Simulation summary

We ran PBEsol ΔSCF on r²SCAN geometries on Ir on Zr's site in monoclinic ZrO2 (space group P21/c) (charge -1, atom: Zr with 7 O at 2.05 to 2.31 Å, 3.7 Å from the defect) (remark: such values missed their lab check, which had only other elements) and found that its Zr 3d core-level shift relative to the perfect crystal is -0.46 eV.
When a shorted capacitor of polar (Pca21) Hf0.5Zr0.5O2 (001) on W(110) and under Mo(110) (8 cation planes thick, ordered alloy, bcc W and bcc Mo strained to fit the film, abrupt single-domain model, polarization counted from cubic fluorite, polarized toward the top interface) is calculated with RPBE on r²SCAN+rVV10 geometries (remark: the same calculation in HSE06 missed its lab check), the n-type SBH (polarization away from the interface) is 1.37 eV, the conduction-band offset from the electrode Fermi level (P toward the interface) is 1.26 eV, the hole injection barrier at the electrode from which the polarization points away is 2.79 eV and the hole injection barrier at the electrode to which the polarization points is 2.90 eV.
When the reactant complex of the gas-phase oxygen transfer MoI4 + N2O → MoOI4 + N2 (S = 1) is calculated with PBE0-D3(BJ)//ωB97X-D3(BJ) (remark: not checked against measurements), the H_rel (298 K, separated reactants as zero) is -6.7 kJ mol⁻¹.
We ran r²SCAN-D4//ωB97X-D3(BJ) on the gas-phase EI fragmentation SeHI + e⁻ → [SeI]⁺ + H + 2e⁻ (remark: not checked against measurements) and found that its thermochemical threshold at 0 K is 11.53 eV.